Simulation summary

Calculations on the gas-phase ion-pair dissociation e⁻ + Mg(CF3)Cl → Mg(CF3)⁺ + Cl⁻ + e⁻ with CCSD(T)//ωB97X-D3(BJ) (remark: not checked against measurements) yield a thermochemical threshold E_th(0 K) of 8.77 eV.

With ωB97M-V/SMD//B3LYP-D4, we obtain for the second intermediate in the aqueous cleavage of the Si-O bond of SiF2-O in the ring SiF2O(SiH2O)3 (a cluster model of SiO2) by HF2⁻ (3 further explicit waters, etchant at 1 mol/L, associative path; at this point: adduct) a Wiberg bond index (WBI) for the Si-O bond to the departing group of 0.48, an IAO charge on the central Si atom of 1.94 e and a leaving-oxygen IAO charge of -0.97 e.

With LAK ΔSCF on r²SCAN geometries, we obtain for an O atom (bonded to 2 Hf at 1.97 to 2.10 Å and 1 Ti at 2.08 Å; 3.0 Å from the defect's centre; 2.0 Å into the monoclinic HfO2(010) from the electrode's outer plane) at interstitial F (2.0 Å into the monoclinic HfO2(010) from the electrode's outer plane) in a stack of monoclinic HfO2(010) between TiN(001) electrodes (remark: atoms' shifts narrowly missed their lab check; one small model of the interface; the stack has a lower, rebuilt form; includes a wider rearrangement of the stack; atoms move off their sites; the shift's zero is unsure by a few tenths of an eV) an O 1s binding energy shift referenced to the average in defect-free monoclinic HfO2(010) at 3–5.5 Å from the metal of -0.53 eV.

Calculations on the P vacancy in zinc-blende gallium phosphide (charge +2, spin 1/2, about C3v symmetry, nucleus: Ga with 3 P at 2.31 Å, 4.32 Å from the atom with the most spin) with PBEsol on HSE06 geometries (remark: this charge is never the stable one) yield a Voronoi spin population of the atom of 0.135 electrons.

With r²SCAN with half a core hole, we obtain for an O atom (neighbours Ga at 1.85 Å (which has 4 O), Zn at 1.90 Å (4 O), Ga at 1.90 Å (4 O)) in amorphous In-Ga-Zn oxide (In:Ga:Zn = 1:3:6) (defect-free, quenched sample 4, 1 eV broadening, energy scale calibrated to ZnO's measured peak) (remark: not checked against measurements; a learned potential made the glass) an O K-edge peak absorption cross section (single peak) of 1.20 Mb.

With scalar-relativistic CCSD(T), we obtain for a single gas-phase pair of neutral Mn and Ta atoms (lowest-lying state found, classical elastic scattering, repulsive part of the interaction, vs. relative kinetic energy) (remark: not checked against measurements; less sure, as one determinant describes the pair poorly) a momentum transfer cross-section σ_mt at a collision energy of 100 eV of 3.78 Å², a momentum transfer cross-section σ_mt at a collision energy of 300 eV of 2.53 Å², a momentum transfer cross-section σ_mt at a collision energy of 1000 eV of 1.50 Å² and a momentum transfer cross-section σ_mt at a collision energy of 3000 eV of 0.831 Å².

With GGA-PBEsol, we obtain for Al3Ti [I4/mmm] (D022 structure) (remark: not checked against measurements) an E_f(Schottky) per formula unit, defects at infinite separation of 8.57 eV, a formation energy of a well-separated antisite pair of 2.54 eV, an E_f(V_Al + Al_i) at infinite separation of 4.70 eV and an E_f(V_Ti + Ti_i) at infinite separation of 6.07 eV.

Calculations on HI adsorbed on a β-Si3N4(0001) surface terminated with 6.0 NH2 nm⁻² and 6.0 NH nm⁻² (adsorbed without dissociation, 0.67/nm²) with r²SCAN+rVV10 (remark: at best metastable, as a reacted form is lower in r2SCAN+rVV10) yield a net charge of the adsorbed species by Bader partitioning of -0.01 e and an E_vac(after adsorption) − E_vac(before adsorption) of 0.07 eV.

Calculations on the 180° domain wall on (010) in polar orthorhombic (Pca21) Hf0.5Zr0.5O2 (with the tetragonal pattern kept and the polar layers in register, cations ordered in planes that alternate along c, at +1% biaxial strain across the polar axis) with r²SCAN+rVV10 (remark: not checked against measurements) yield a DW energy of 322.6 mJ/m², an E_b for whole-wall migration by one step, oxygen staying within its cation tetrahedron of 56.3 mJ/m², a 0 K critical field E_c for uniform domain wall translation without oxygen leaving its cation tetrahedron of 3.4 MV/cm, a difference in polarization between the two sides of the wall, O staying in its cation tetrahedron of 100.6 μC/cm2 and an expansion perpendicular to the domain wall of 9 pm.

Calculations on the Si vacancy in orthorhombic dinickel silicide [Pnma, no. 62] with r²SCAN yield a relaxation volume V_rel calculated with a supercell of 144 lattice sites of -5.9 Å3.

With transition-state theory on r²SCAN+rVV10 with PBEsol's prefactor, we obtain for a single Rh adatom on Ir(110) (remark: this method missed its lab check on barriers; the program warned about an electronic state; the slab's magnetism may be an artefact) a jump rate per path along the easiest diffusion direction at 25 °C of 0.11 s⁻¹, a jump rate per path along the easiest diffusion direction at 100 °C of 48 s⁻¹, a jump rate per path along the easiest diffusion direction at 250 °C of 46000 s⁻¹ and a jump rate per path along the easiest diffusion direction at 400 °C of 2.1e+06 s⁻¹.

Calculations on CaCu5-type SrCu5 [P6/mmm] with r²SCAN + SOC (remark: not checked against measurements) yield a ρ₀λ product along a (constant mean free path approximation) of 14.3 ×10⁻¹⁶ Ω m², a ρλ along the c axis at constant λ of 7.23 ×10⁻¹⁶ Ω m² and a (ρ₀λ)_avg, average over transport directions, constant mean free path of 10.8 ×10⁻¹⁶ Ω m².